First-principles data

r2SCAN-D4/SMD//B3LYP-D4 with 12 explicit outer waters predicts that the aqueous equilibrium [Pd(NO3)(H2O)3]⁺ ⇌ [Pd(NO3)(OH)(H2O)2] + H⁺ (ligand, in any protonation state: nitrate) (remark: the same calculation in ωB97M-V/SMD missed its lab check; the method's mean absolute error on like measurements is 2.6 log units) has a pKa at 25 °C of 2.5.
PBEsol predicts that an Al interstitial in 3C-SiC (in the q = +3 charge state) has a distance from Al to C (the 4 nearest C) of 1.89 Å, a stretching force constant between Al and C (the 4 nearest C) of 12.1 eV/Å², a distance from Al to Si (the 6 nearest Si) of 2.37 Å and a stretching force constant between Al and Si (the 6 nearest Si) of 9.3 eV/Å².
HSE06 predicts that a Na substitutional on In in InSb-I (remark: this charge state isn't settled) has a distance from the Na atom to its nearest neighbour, Sb (charge 0) of 2.97 Å, a displacement of the Na atom from the lattice site (charge 0) of 0.87 Å, a distance from the Na atom to its nearest neighbour, Sb (charge -1) of 2.86 Å, a displacement of the Na atom from the lattice site (charge -1) of 0.61 Å, a distance from the Na atom to its nearest neighbour, Sb (charge -2) of 3.00 Å and a displacement of the Na atom from the lattice site (charge -2) of 2.45 Å.
r2SCAN-D4/SMD//B3LYP-D4 gives water-mediated B–F bond cleavage in aqueous [B(OH)₃–F]⁻ (3 further explicit waters, in pure water, dissociative path) (remark: this method missed its lab check) a Gibbs energy of the reactant complex relative to the separated reactants (25 °C) of 0.4 kJ/mol, a Gibbs energy of the first transition state relative to the separated reactants (B-F breaks, 25 °C) of 25.3 kJ/mol, a Gibbs energy of the intermediate relative to the separated reactants (with the bond broken and nothing in its place, 25 °C) of -8.1 kJ/mol, a Gibbs energy of the second transition state relative to the separated reactants (B-O forms, 25 °C) of 30.3 kJ/mol and a Gibbs energy of the product complex relative to the separated reactants (25 °C) of 25.2 kJ/mol.